Calculated properties

Crystal	Space group	System	Functional	Calculated band gap [eV]
hexagonal CrNbSi	P-62m	-	DFT-PBE	0.00
cubic ordered Ba0.75Ca0.25Br2	Pm-3m	-	HSE06@PBE	4.93
trigonal Ga2NP	P3m1	-	rSCAN	0.00
Pt2GeSi	Pmn21	-1.5% biaxial strain in the (001) plane	DFT-PBE	0.00